Computed values

Q: What does r2SCAN+rVV10 give for Y8NTe4Se3 (space group R-3m)?
A: The orbital-resolved DOS at E_F for Y 4d (eV⁻¹ per Y atom) is 0.63, the orbital-resolved DOS at E_F for N 2p (eV⁻¹ per N atom) is 0.043, the orbital-resolved DOS at E_F for Te 5s (eV⁻¹ per Te atom) is 0.005, the orbital-resolved DOS at E_F for Te 5p (eV⁻¹ per Te atom) is 0.099 and the orbital-resolved DOS at E_F for Se 4p (eV⁻¹ per Se atom) is 0.044.

Q: What does DFT (r2SCAN) give for RaOsO3 (space group P6_3/mmc)?
A: The N(E_F) with SOC is 0.22 per eV per atom.

Task: estimate the DFT (r2SCAN) result for Ba2Pd2Au (space group Immm).
Answer: σ_abs/V for a small spherical nanoparticle in water at λ = 400–700 nm 19 μm²/μm³ and σ_abs/V for a small spherical nanoparticle in water at λ = 700–1350 nm 7.0 μm²/μm³

Q: What does DFT (r2SCAN) give for ZrPd4Zn3 (space group R-3m)?
A: The imaginary part of the interband dielectric function at 3 eV is 14 and the imaginary part of the interband dielectric function at 5 eV is 6.7.

Task: estimate the DFT (r2SCAN) result for NaCaRh4Ge4 (space group P4/mmm).
Answer: wavelength of the reflectance dip 410 nm and reflectivity at the dip wavelength 37 %

Q: What does DFT (r2SCAN) give for KNaPtH6 (space group P312)?
A: The energy offset between the first and second valence bands is 0.00 eV.

Q: What does DFT (r2SCAN) give for Mg3PdGa (space group Pm)?
A: The reflectivity at 450 nm is 72 %, the reflectivity at 550 nm is 73 %, the reflectivity at 633 nm is 73 % and the reflectivity at 650 nm is 72 %.

Q: What does DFT (r2SCAN) give for NaMo3Se3 (space group P6_3/m)?
A: The imaginary part of the interband dielectric function at 0.5 eV is 0.00, the imaginary part of the interband dielectric function at 0.75 eV is 0.00, the imaginary part of the interband dielectric function at 1 eV is 0.01, the imaginary part of the interband dielectric function at 1.25 eV is 0.10, the imaginary part of the interband dielectric function at 1.5 eV is 4.3 and the imaginary part of the interband dielectric function at 2 eV is 4.3.